| crystal | space group | system | functional | remark | result |
|---|---|---|---|---|---|
| monoclinic W2V2CN3 | Pm, monoclinic | - | BLYP | - | density of states within about 0.2 eV of the Fermi level 0.431 states/eV per atom |
| Pd7In | I4/mmm | +3% uniaxial strain along [100], other dimensions held | HSE06 hybrid DFT | - | lowest optical phonon at the zone centre (negative if imaginary) 83.12 cm⁻¹ |
| gamma′-TiCo3 | - | -0.75% equibiaxial strain in (001) | AM05+SOC | - | magnetic moment 0.67 μB per atom |
| tetragonal Mg3Zn2O5 (magnesium zinc oxide) | I4/mmm, tetragonal | - | PET-MAD-S 1.6+D3(BJ) (machine-learned potential) | - | mean lattice thermal conductivity at 300 K 16.07 W/(m K); lattice thermal conductivity across the c axis at 300 K 18.60 W/(m K); mean lattice thermal conductivity at 300 K with a single isotope of each element 16.54 W/(m K) |
| tetragonal Ir-Co compound Ir5Co3 | P4/mmm, tetragonal | - | HSE06 hybrid DFT | without LO-TO splitting | highest zone-center phonon 250 cm⁻¹ |
| tetragonal manganese gallate | I-4, tetragonal | - | EV93 | doubtful | hole mass (harmonic mean over directions) 5.061 m_e |
| cubic silver tetracyanoborate | P-43m, cubic | -1% axial strain in the [001] direction | mTASK | - | calculated smallest direct gap 5.253 eV |
| rhombohedral In3GaAlAs5 (indium gallium aluminum arsenide) | R3m, rhombohedral | - | PET-MAD-S 1.6 (machine-learned potential) | - | shear modulus (Hill average) 29.88 GPa; Young's modulus (Hill average) 76.81 GPa; elastic constant C11 103.7 GPa; elastic constant C12 40.06 GPa; elastic constant C13 32.91 GPa; elastic constant C33 117.7 GPa |